DFT results

At the LDA level, VInAsF6 in P3 (on the lattice of VInSbF6) shows a largest on-site spin moment of 2.988 μB.

At the PBEsol level, HgPbF6 in R-3 shows a ΔHf of -1.71 eV atom⁻¹.

According to rVV10, Hf3PtS3Se5 in P3m1 (+2% biaxial strain in the (0001) plane) has a strain energy of 8.474 meV atom⁻¹ and an average in-plane normal stress (+ tensile, − compressive) of 2.782 GPa.

At the SOGGA level, In2Ga3NAs4 in R3m (+3% biaxial strain in the (0001) plane) (remark: without LO-TO splitting) shows a highest phonon wavenumber at q = 0 (without LO–TO splitting) of 566 cm-1.

According to r2SCAN, Sn4O2F2IBr in Cmm2 has an average nearest-neighbor distance around I (CN = 6) of 3.584 Å.

At the PBEsol level, MgSc2SnO6 in R3 shows an ε(0) of 15.0.

At the rev-vdW-DF2 level, TiNi4 in I4/m shows a cell volume per atom of 11.4 Å³ per atom.

At the r2SCAN+D3(BJ)-ATM level, Zr5Si in R32 shows a cell volume per atom of 21.1 Å³ per atom.